crystal; space group; case; functional; remark; result; experiment
Ta3B2Al; C2/m; -; LDA; -; "unit-cell parameter a 5.512 Å; cell parameter along the b axis 3.180 Å; length of lattice vector c 9.442 Å; mass density 11.87 g/cc; average nearest-neighbor distance 2.315 Å; mean interatomic distance between aluminum and its 6 nearest neighbouring atoms 2.852 Å"; -
(11-20)-oriented Cs2GeCS surface; P-6m2, hexagonal; film thickness 3.6 Å; PBEsol; -; specific surface energy 0.10 J/m^2; -
rutile tin dioxide; -; -; HSE06@PBE; -; theoretical E_gap 2.75 eV; band gap 3.7 eV (n-type)
NbMoS2Se2; P-6m2, hexagonal; Bi incorporated on the Se sublattice, 1/8 substitution; PBE+D3(BJ); -; "unit-cell parameter a 3.231 Å; length of lattice vector c 12.83 Å; average distance from the dopant site to its 3 nearest neighbors 3.038 Å; per-atom volume change ΔV/V_0 1.085 %"; -
CrCoS2Br2; -; neutral Br-on-S antisite (site 2 of 2) in a sheet, 36-atom cell, chemical potentials of the pure elements; PBE; -; formation energy E_f 0.65 eV; -
Li3Sc intermetallic; Pm-3m, cubic; -; PBEsol; doubtful: the cell and its end members may not have kept one structure; ΔE_mix vs. Fm-3m Sc and Fm-3m Li 262.0 meV atom⁻¹; -
InGaSSe; P63mc; sheet, 1 layer; MACE-MPA-0+D3(BJ) (machine-learned potential); -; ΔE_f -0.53 eV per atom; -
(110)-oriented Ti2CN surface; P4/mmm, tetragonal; film thickness 10.6 Å; MACE-MPA-0 (machine-learned potential); -; specific surface energy 1.95 J/m^2; -